CrBO3 (R-3c, No. 167)
functional: r²SCAN+U
hole mass (in the ab plane): 3.5 m_e
hole mass (along c): 1.5 m_e

CrVMoO7 (P-1, No. 2)
functional: r²SCAN+U
hole mass (at 42° from the normal to the ac plane): 9.4 m_e
hole mass (at 37° from b): 14 m_e
hole mass (at 33° from a): 18 m_e

K3Tl2CaO6 (C2/m, No. 12)
functional: r2SCAN
hole mass (along b): 2.2 m_e
hole mass (at 19° from a): 2.5 m_e
hole mass (at 19° from the normal to the ab plane): 6.0 m_e

SrZnOTe (P6_3mc, No. 186)
functional: r2SCAN
hole mass (in the ab plane): 0.50 m_e
hole mass (along c): 4.4 m_e

Cs3NaIrO4 (C2/c)
functional: r2SCAN
hole mass (at 2° from [101]): 36 m_e

C3H3KN10O2 (P-1)
functional: r²SCAN+rVV10
hole mass (at 10° from [11−1]): 2.7 m_e
hole mass (at 31° from [111]): 5.1 m_e
hole mass (at 2° from [1−10]): 6.8 m_e

Sc2Te3 (Immm, No. 71)
functional: r²SCAN+rVV10
hole mass (along a): 0.12 m_e
hole mass (along b): 0.32 m_e
hole mass (along c): 0.43 m_e

SrCrF6 (R-3, No. 148)
functional: r²SCAN+U
hole mass (in the ab plane): 10 m_e
hole mass (along c): 16 m_e

Na2Rh2US6 (C2/m, No. 12)
functional: r2SCAN
hole mass (along b): 9.2 m_e
hole mass (at 4° from a): 20 m_e

TaNSe (R-3m, No. 166)
functional: r²SCAN+rVV10
hole mass (in the ab plane): 0.32 m_e
hole mass (along c): 6.1 m_e

ErCu3O2(SeO3)2Cl (Pmmn)
functional: r2SCAN
hole mass (along b): 1.0 m_e
hole mass (along a): 2.6 m_e
hole mass (along c): 12 m_e

NaH2PO4 (P2_1/c, No. 14)
functional: r2SCAN
hole mass (at 17° from the normal to the bc plane): 12 m_e
hole mass (at 17° from c): 23 m_e